Relaxed structures from a DFT study of the reaction Si3H8* + Cl* → SiH3SiH2SiH2* + HCl* on Ru/Si-terminated CsCl-type RuSi(110) precovered with 7.2 Cl per nm²

They can include metastable forms and reference structures, such as a clean host or a free molecule. Learned potentials proposed many of the starting structures, and made any amorphous part.

A slab (Cl7Ru32Si32), relaxed in rev-vdW-DF2 with the first 32 atoms held:
71
Lattice="10.1525 0 0 -3.3842 9.5719 0 0 0 27.5" pbc="T T F"
Ru 0.846 1.196 6
Si 3.384 1.196 6
Ru 5.922 1.196 6
Si 8.46 1.196 6
Si 0 3.59 6
Ru 2.538 3.59 6
Si 5.076 3.59 6
Ru 7.614 3.59 6
Ru -0.846 5.982 6
Si 1.692 5.982 6
Ru 4.23 5.982 6
Si 6.768 5.982 6
Si -1.692 8.375 6
Ru 0.846 8.375 6
Si 3.384 8.375 6
Ru 5.922 8.375 6
Si 0 0 8.072
Ru 2.538 0 8.072
Si 5.076 0 8.072
Ru 7.614 0 8.072
Ru -0.846 2.393 8.072
Si 1.692 2.393 8.072
Ru 4.23 2.393 8.072
Si 6.768 2.393 8.072
Si -1.692 4.786 8.072
Ru 0.846 4.786 8.072
Si 3.384 4.786 8.072
Ru 5.922 4.786 8.072
Ru -2.538 7.179 8.072
Si 0 7.179 8.072
Ru 2.538 7.179 8.072
Si 5.076 7.179 8.072
Ru 0.853 1.197 10.046
Ru 5.943 1.173 10.07
Ru 2.525 3.586 10.113
Ru 7.607 3.575 10.094
Ru -0.864 5.991 10.053
Ru 4.228 5.968 10.068
Ru 5.934 8.313 10.068
Ru 0.822 8.39 10.098
Si 3.407 8.379 10.143
Si 3.331 1.181 10.21
Si 8.535 1.16 10.225
Si 0 3.606 10.184
Si 5.069 3.579 10.151
Si 1.644 6.004 10.204
Si 6.794 5.96 10.209
Si -1.716 8.392 10.258
Si 5.058 0.054 12.139
Si 6.821 2.319 12.107
Ru -0.768 2.42 12.14
Ru 4.287 2.389 12.126
Ru 5.824 4.732 12.143
Si 3.326 4.873 12.08
Ru 2.548 7.278 12.106
Ru 4.239 9.533 12.146
Ru 2.443 0.028 12.212
Ru 0.765 4.853 12.159
Si 5.165 7.145 12.23
Ru 7.628 7.111 12.239
Si 1.724 2.421 12.49
Si 8.402 4.761 12.49
Si 0.07 7.265 12.532
Si 0.039 0.181 12.912
Cl 3.983 7.829 14.182
Cl 5.201 3.447 14.271
Cl 8.607 3.581 14.362
Cl 1.693 3.682 14.367
Cl -0.009 8.616 14.411
Cl 7.434 6.753 14.582
Cl -0.109 0.358 14.997
